FE BaTiO3 (tetragonal, P4mm, (001) orientation) between the Ru-terminated faces of two RuAl(001) electrodes shorted together, single-domain TiO2-terminated slab, 17 cation layers thick, CsCl-type RuAl constrained to the slab's in-plane lattice, abrupt contacts, polarization directed away from the contact where layer numbering starts; r2SCAN+rVV10 (remark: not checked against measurements; the electrode is strained by up to 5.9%); out-of-plane polar cation-anion offset in cation plane 1 0.05 Å; out-of-plane polar cation-anion offset in cation plane 2 0.09 Å; out-of-plane polar cation-anion offset in cation plane 3 0.10 Å; out-of-plane polar cation-anion offset in cation plane 4 0.09 Å; out-of-plane polar cation-anion offset in cation plane 5 0.10 Å; out-of-plane polar cation-anion offset in cation plane 6 0.09 Å
polar Pca2_1 HfO2(111) slab between the (0001) faces of two ruthenium electrodes shorted together, 6 cation planes thick, hcp Ru strained to fit the film, abrupt single-domain model, polarization counted from cubic fluorite, planes counted from the interface that the polarization points away from; r2SCAN+rVV10 (remark: not checked against measurements); out-of-plane polar cation-anion offset in cation plane 1 0.16 Å; out-of-plane polar cation-anion offset in cation plane 2 0.18 Å; out-of-plane polar cation-anion offset in cation plane 3 0.18 Å; out-of-plane polar cation-anion offset in cation plane 4 0.18 Å; out-of-plane polar cation-anion offset in cation plane 5 0.18 Å; out-of-plane polar cation-anion offset in cation plane 6 0.23 Å
short-circuited SrMoO3/BaTiO3/SrMoO3 (001) capacitor with a tetragonal P4mm film and SrO-terminated electrodes, 17 cation planes thick, ending in TiO2, cubic perovskite SrMoO3 strained to fit the film, abrupt single-domain model, planes counted from the interface that the polarization points away from; r2SCAN+rVV10 (remark: not checked against measurements); out-of-plane polar cation-anion offset in cation plane 1 0.12 Å; out-of-plane polar cation-anion offset in cation plane 2 0.10 Å; out-of-plane polar cation-anion offset in cation plane 3 0.10 Å; out-of-plane polar cation-anion offset in cation plane 4 0.09 Å; out-of-plane polar cation-anion offset in cation plane 5 0.11 Å; out-of-plane polar cation-anion offset in cation plane 6 0.09 Å
(0001)-oriented wurtzite AlN between short-circuited niobium-terminated NbN(111) electrodes, 8-cation-layer film, NaCl-type NbN coherently strained to it, single domain, atomically abrupt interfaces, polarization pointing from layer 1 to the last layer; r2SCAN+rVV10 (remark: not checked against measurements; an electrode reconstructed); out-of-plane polar cation-anion offset in cation plane 1 0.54 Å; out-of-plane polar cation-anion offset in cation plane 2 0.58 Å; out-of-plane polar cation-anion offset in cation plane 3 0.58 Å; out-of-plane polar cation-anion offset in cation plane 4 0.58 Å; out-of-plane polar cation-anion offset in cation plane 5 0.58 Å; out-of-plane polar cation-anion offset in cation plane 6 0.58 Å
wurtzite Al0.67Sc0.33N(0001) thin-film capacitor with its top and bottom Pt(111) electrodes shorted together, 8 cation planes thick, ordered alloy with zigzag chains of the rarer cation, fcc Pt strained to fit the film, abrupt single-domain model, with Mg in place of all the outermost cations at its top interface, polarized away from the top interface, planes counted from the interface that the polarization points away from; r2SCAN+rVV10 (remark: not checked against measurements); out-of-plane polar cation-anion offset in cation plane 1 0.94 Å; out-of-plane polar cation-anion offset in cation plane 2 0.51 Å; out-of-plane polar cation-anion offset in cation plane 3 0.50 Å; out-of-plane polar cation-anion offset in cation plane 4 0.50 Å; out-of-plane polar cation-anion offset in cation plane 5 0.50 Å; out-of-plane polar cation-anion offset in cation plane 6 0.50 Å
short-circuited SrRuO3/BaTiO3/SrRuO3 (001) capacitor with a tetragonal P4mm film and RuO2-terminated electrodes, 25 cation planes thick, ending in BaO, cubic perovskite SrRuO3 strained to fit the film, abrupt single-domain model, planes counted from the interface that the polarization points away from; r2SCAN+rVV10 (remark: not checked against measurements); out-of-plane polar cation-anion offset in cation plane 1 0.05 Å; out-of-plane polar cation-anion offset in cation plane 2 0.10 Å; out-of-plane polar cation-anion offset in cation plane 3 0.09 Å; out-of-plane polar cation-anion offset in cation plane 4 0.11 Å; out-of-plane polar cation-anion offset in cation plane 5 0.09 Å; out-of-plane polar cation-anion offset in cation plane 6 0.11 Å
a shorted capacitor of wurtzite Al0.67Sc0.33N (0001) between Mo(110) electrodes, 8 cation planes thick, ordered alloy with zigzag chains of the rarer cation, bcc Mo strained to fit the film, abrupt single-domain model, with 2/3 N added for each outermost cation at its top interface, polarized away from the top interface, planes counted from the interface that the polarization points away from; r2SCAN+rVV10 (remark: not checked against measurements; an electrode reconstructed); out-of-plane polar cation-anion offset in cation plane 1 0.47 Å; out-of-plane polar cation-anion offset in cation plane 2 0.49 Å; out-of-plane polar cation-anion offset in cation plane 3 0.49 Å; out-of-plane polar cation-anion offset in cation plane 4 0.49 Å; out-of-plane polar cation-anion offset in cation plane 5 0.49 Å; out-of-plane polar cation-anion offset in cation plane 6 0.49 Å
polar Pca2_1 ZrO2(111) slab between the (0001) faces of two ruthenium electrodes shorted together, 6 cation planes thick, hcp Ru strained to fit the film, abrupt single-domain model, polarization counted from cubic fluorite, planes counted from the interface that the polarization points away from; r2SCAN+rVV10 (remark: not checked against measurements); out-of-plane polar cation-anion offset in cation plane 1 0.17 Å; out-of-plane polar cation-anion offset in cation plane 2 0.19 Å; out-of-plane polar cation-anion offset in cation plane 3 0.18 Å; out-of-plane polar cation-anion offset in cation plane 4 0.19 Å; out-of-plane polar cation-anion offset in cation plane 5 0.18 Å; out-of-plane polar cation-anion offset in cation plane 6 0.23 Å
shorted AlN thin-film capacitor (wurtzite structure, (0001) orientation) with WN(0001) electrodes terminated by nitrogen, ferroelectric thickness 8 cation layers, mismatch strain applied to NiAs-type WN, abrupt junctions, one domain, layer 1 next to the electrode that P points away from; r2SCAN+rVV10 (remark: not checked against measurements; an electrode reconstructed); out-of-plane polar cation-anion offset in cation plane 1 0.44 Å; out-of-plane polar cation-anion offset in cation plane 2 0.56 Å; out-of-plane polar cation-anion offset in cation plane 3 0.59 Å; out-of-plane polar cation-anion offset in cation plane 4 0.59 Å; out-of-plane polar cation-anion offset in cation plane 5 0.59 Å; out-of-plane polar cation-anion offset in cation plane 6 0.59 Å
tetragonal BaTiO3(001) thin film (space group P4mm) with rhodium (001) top and bottom electrodes shorted together, 17 cation planes thick, ending in TiO2, fcc Rh strained to fit the film, abrupt single-domain model, planes counted from the interface that the polarization points away from; r2SCAN+rVV10 (remark: not checked against measurements); out-of-plane polar cation-anion offset in cation plane 1 0.05 Å; out-of-plane polar cation-anion offset in cation plane 2 0.09 Å; out-of-plane polar cation-anion offset in cation plane 3 0.10 Å; out-of-plane polar cation-anion offset in cation plane 4 0.09 Å; out-of-plane polar cation-anion offset in cation plane 5 0.11 Å; out-of-plane polar cation-anion offset in cation plane 6 0.09 Å
a shorted capacitor of polar (Pca21) Hf0.5Zr0.5O2 (111) between Rh(111) electrodes, 6 cation planes thick, ordered alloy, fcc Rh strained to fit the film, abrupt single-domain model, polarization counted from cubic fluorite, polarized from bottom to top, with one O vacancy just above cation plane 1 from the bottom (by its place in the cubic fluorite), on a site that is fourfold in the bulk, one per 45 Å², neutral cell, planes counted from the interface that the polarization points away from; r2SCAN+rVV10 (remark: not checked against measurements); out-of-plane polar cation-anion offset in cation plane 1 -0.16 Å; out-of-plane polar cation-anion offset in cation plane 2 0.19 Å; out-of-plane polar cation-anion offset in cation plane 3 0.18 Å; out-of-plane polar cation-anion offset in cation plane 4 0.19 Å; out-of-plane polar cation-anion offset in cation plane 5 0.18 Å; out-of-plane polar cation-anion offset in cation plane 6 0.24 Å
wurtzite GaN(0001) thin-film capacitor with its top and bottom Ir(111) electrodes shorted together, 8 cation layers thick, fcc Ir strained to match the film, abrupt interfaces, single domain, layers numbered along the polarization direction; r2SCAN+rVV10 (remark: not checked against measurements); out-of-plane polar cation-anion offset in cation plane 1 0.63 Å; out-of-plane polar cation-anion offset in cation plane 2 0.64 Å; out-of-plane polar cation-anion offset in cation plane 3 0.64 Å; out-of-plane polar cation-anion offset in cation plane 4 0.64 Å; out-of-plane polar cation-anion offset in cation plane 5 0.64 Å; out-of-plane polar cation-anion offset in cation plane 6 0.64 Å
short-circuited Pt/o-Hf0.5Zr0.5O2/Pt heterostructure (polar Pca2_1 phase, all layers (111)-oriented), 4 cation layers, ordered alloy, fcc Pt strained to match the film, abrupt interfaces, single domain, polarization referenced to cubic fluorite, layers numbered along the polarization direction; r2SCAN+rVV10 (remark: not checked against measurements; an electrode reconstructed); out-of-plane polar cation-anion offset in cation plane 1 0.13 Å; out-of-plane polar cation-anion offset in cation plane 2 0.17 Å; out-of-plane polar cation-anion offset in cation plane 3 0.17 Å; out-of-plane polar cation-anion offset in cation plane 4 0.23 Å
polar Pca2_1 Hf0.5Zr0.5O2(111) slab between the (0001) faces of two ruthenium electrodes shorted together, 6 cation planes thick, ordered alloy, hcp Ru strained to fit the film, abrupt single-domain model, polarization counted from cubic fluorite, with 1/4 O added for each outermost cation at its top interface, polarized toward the top interface, planes counted from the interface that the polarization points away from; r2SCAN+rVV10 (remark: not checked against measurements); out-of-plane polar cation-anion offset in cation plane 1 0.16 Å; out-of-plane polar cation-anion offset in cation plane 2 0.19 Å; out-of-plane polar cation-anion offset in cation plane 3 0.18 Å; out-of-plane polar cation-anion offset in cation plane 4 0.18 Å; out-of-plane polar cation-anion offset in cation plane 5 0.18 Å; out-of-plane polar cation-anion offset in cation plane 6 0.21 Å
(0001)-oriented wurtzite Ga0.67Sc0.33N between short-circuited tantalum-terminated TaN(111) electrodes, 8 cation planes thick, ordered alloy with zigzag chains of the rarer cation, rock-salt TaN strained to fit the film, single domain, planes counted from the interface that the polarization points away from; r2SCAN+rVV10 (remark: not checked against measurements; the electrode is strained by up to 6.5%; an interface reacted); out-of-plane polar cation-anion offset in cation plane 1 1.50 Å; out-of-plane polar cation-anion offset in cation plane 2 0.53 Å; out-of-plane polar cation-anion offset in cation plane 3 0.56 Å; out-of-plane polar cation-anion offset in cation plane 4 0.58 Å; out-of-plane polar cation-anion offset in cation plane 5 0.58 Å; out-of-plane polar cation-anion offset in cation plane 6 0.56 Å
FE PbTiO3 (tetragonal, P4mm, (001) orientation) between the Ir-terminated faces of two IrAl(001) electrodes shorted together, 16 cation planes thick, ending in TiO2 below and PbO above, CsCl-type IrAl strained to fit the film, abrupt single-domain model, polarized away from the top interface, planes counted from the interface that the polarization points away from; r2SCAN+rVV10 (remark: not checked against measurements; the electrode is strained by up to 8.3%); out-of-plane polar cation-anion offset in cation plane 1 0.49 Å; out-of-plane polar cation-anion offset in cation plane 2 0.28 Å; out-of-plane polar cation-anion offset in cation plane 3 0.38 Å; out-of-plane polar cation-anion offset in cation plane 4 0.29 Å; out-of-plane polar cation-anion offset in cation plane 5 0.38 Å; out-of-plane polar cation-anion offset in cation plane 6 0.29 Å